| Formula | System | Functional | Remark | ε(+4/+3) − E_VBM (monoclinic HfO2) [eV] | ε(+3/+2) − E_VBM (monoclinic HfO2) [eV] |
|---|---|---|---|---|---|
| O-deficient site (V_O) with 2 H added, close to the monoclinic HfO2(001)/a-SiO2 interface | 2.0 Å into the amorphous SiO2 from interface 1 | r2SCAN | one site in one model; a metastable level in HSE06; the passivant doesn't stay bonded at the defect; the same calculation in HSE06 missed its lab check | 3.15 | 0.16 |